BaB2Se6 (Cmce), (001) surface / band alignment (HSE06, as a correction to r2SCAN+rVV10) / minimum band offset relative to CdTe (HSE06) 0.26 eV / VBO for holes coming from CdTe (HSE06, most stable face) 0.26 eV / electron injection barrier from CdTe at the most stable face (HSE06) 0.79 eV
CaMg2Mn2(CN2)5 (P-1), (-211) surface / band alignment (HSE06, as a correction to r2SCAN+rVV10) / minimum band offset relative to CdTe (HSE06) -0.58 eV / VBO for holes coming from CdTe (HSE06, most stable face) -0.58 eV / electron injection barrier from CdTe at the most stable face (HSE06) 3.08 eV